First-principles data

formula  case  theory  E$_f$ [eV]
Mg$_2$Ni$_3$Si Laves phase  neutral Si-on-Ni antisite (SiNi), 24-atom supercell, referenced to the pure elements  DFT-PBEsol  0.42